Calculated properties

SOGGA11 run on In4N2PAs (P3m1), Si substituting for P, 1 in 4 (remark: doubtful: it includes the strain energy of another functional's geometry) finished: ΔE_sub = 1.43 eV
PBEsol run on Sc3TaNb2C6 (C2/m), (010) surface, 4.8 Å film finished: surface energy γ = 3.43 J/m2
MACE-MPA-0 (machine-learned potential) run on Au4Ag5 (I4/mmm), (100) surface, 8.6 Å film finished: surface energy γ = 0.88 J/m2
PET-OMat-S+D3(BJ) (machine-learned potential) run on BSi2P (I-42d) finished: C44 = 115.8 GPa, Hill-averaged Poisson ratio = 0.191, calculated Vickers hardness (empirical relation) = 14.50 GPa, longitudinal wave velocity of the polycrystalline aggregate = 9.602 km s⁻¹, transverse acoustic velocity v_T in polycrystalline form = 5.937 km s⁻¹, Debye temperature derived from elastic moduli = 791.8 K
HISS run on Au5Cu (P4/mmm), (110) surface, 6.1 Å film finished: electron work function = 4.96 eV
r2SCAN run on MnV2Co4Ga (I4mm) finished: density ρ = 8.133 g/cm^3, average nearest-neighbor distance = 2.459 Å, average distance between Mn and its 8 nearest neighbours = 2.476 Å, average distance between V and its 8 nearest neighbours = 2.484 Å
SOGGA run on AgCuAl2Te4 (I-4), substitutional sulfur impurity at the tellurium site (S_{Te}), substitution level 1/16 (remark: doubtful: it includes the strain energy of another functional's geometry) finished: ΔE_sub = -0.70 eV
r2SCAN run on CdZn2S2Se (R3m), (11-20) surface, film 5.9 angstroms in thickness finished: ionisation energy = 6.19 eV
HSE06 run on HfTaSi (P4/nmm), (100) surface, film 5.7 angstroms in thickness finished: calculated E_gap = 0.00 eV
rVV10 run on CoSeBr (Pmmn), two-dimensional structure, 1 layer thick finished: ΔH_f = -0.38 eV per atom
r2SCAN run on stannite-type Cu2ZnGeTe4, substitutional niobium impurity at the copper site (Nb_{Cu}), substitution level 1/8 finished: unit cell dimension a = 6.082 Å, c = 12.12 Å, ⟨d_NN⟩ (dopant site, 4-fold coordination) = 2.689 Å, relative change in volume per atom = 2.912 %
HSE03 run on HfCoAl (P31m), neutral vacancy on the cobalt sublattice (V_{Co}) (6-fold site), 27-site supercell finished: DOS within ~0.4 eV of E_F = 0.475 states/eV per atom
HSE06+D3 run on MgSn2O3 (Pmm2), two-dimensional structure, 2 layers thick finished: calculated minimum direct energy gap = 2.231 eV
BEEF-vdW run on MnFe7 (I4/mmm) (remark: doubtful: it includes the strain energy of another functional's geometry) finished: ΔH_f = 0.06 eV per atom
GAM run on beta-Ti3Au, substitutional sodium impurity at the gold site (Na_{Au}), substitution level 1/8 (remark: doubtful: it includes the strain energy of another functional's geometry) finished: ΔE_sub = 3.88 eV
r2SCAN run on MgZn7S4Se4 (Cm) finished: unit cell dimension a = 14.54 Å, b lattice parameter = 3.933 Å, c = 13.61 Å